Calculated properties

Crystal	Space group	Method	Remark	Compression modulus [GPa]
PdRh2Se4	Fd-3m	HSE06 hybrid DFT	-	107
TiV2Mn	Immm	r2SCAN meta-GGA	-	191
Cs4Ca2Cl4I3Br	Amm2	PET-OMAD-S (machine-learned potential)	-	16
Cs2NaScH6	Fm-3m	DFT (PBEsol)	-	21
Cd2Ge2P3As	C2	DFT (PBEsol)	-	70
MnCu3Al4	P4/mmm	DFT (PBEsol)	-	140
Mg2Cd3Se2Te3	Imm2	PET-MAD-S 1.6+D3(BJ) (machine-learned potential)	-	42
K2HfH6	P-62m	PET-OMAD-S (machine-learned potential)	-	35
Sc2ZnAl3	P63/mmc	MACE-MPA-0 (machine-learned potential)	-	92
Co2Cu2Al	R-3m	MACE-MPA-0 (machine-learned potential)	-	135
RbKCu2H4	F-43m	DFT (PBEsol)	doubtful: the cell's symmetry or starting geometry may have kept it from a lower structure	42
Zr5NbC6	C2/m	DFT (PBEsol)	-	251
Hf2TiSiGe	Pmc21	r2SCAN meta-GGA	-	150
MgRuGa	I4mm	DFT (PBEsol)	-	95
Na2MgSnSe4	I-4	PET-OMat-S (machine-learned potential)	doubtful: it relaxed to a cell whose proportions differ from the given one's by over 8%	24
ScRuNiSi2	I-4m2	SevenNet-0 (machine-learned potential)	-	149